First-principles data

Q: What does r2SCAN+rVV10 give for a freestanding ZrO₂ membrane with (001) faces and 6 cation layers, derived from the polar oIII polymorph (Pca2_1) (polar c axis, 1 HF adsorbed on each surface per 27 Å² cell, surfaces labeled by the as-cut polarization) (remark: not checked against measurements; the film left that phase as it relaxed, and what it became depends on the search; sensitive to the arrangement of H; the k-mesh can miss a band edge)?
A: The ionisation energy (polarization's positive face) is 7.55 eV, the ionisation energy (polarization's negative face) is 7.76 eV, the electron affinity (polarization's positive face) is 3.21 eV, the electron affinity (polarization's negative face) is 3.42 eV and the calculated band gap (counting any surface states) is 4.3 eV.

Task: estimate the r2SCAN+rVV10 result for a freestanding HfO₂ membrane with (100) faces and 8 cation layers, derived from the tetragonal P42/nmc polymorph (clean surfaces, biaxial strain ε = -3%, indices of the 3.6 × 3.6 × 5.2 Å bulk cell) (remark: not checked against measurements; the film left that phase as it relaxed, and what it became depends on the search; the k-mesh can miss a band edge).
Answer: ionisation energy (mean of both faces) 6.07 eV, electron affinity (mean of both faces) 2.20 eV and calculated band gap (counting any surface states) 3.9 eV

Task: estimate the r2SCAN+rVV10 result for a free-standing (101) film of 8 cation layers cut from polar orthorhombic (Pca21) Hf0.5Zr0.5O2 (polar axis c, Hf and Zr in alternate planes, 1×2 cell, with 3 × (F⁻ added on the positive face and O replaced by F on the negative face) per 74 Å² cell) (remark: the same calculation in HSE06 missed its lab check; the k-mesh can miss a band edge).
Answer: ionisation energy (from the bulk band edge, polarization's positive face) 7.60 eV and ionisation energy (from the bulk band edge, polarization's negative face) 7.28 eV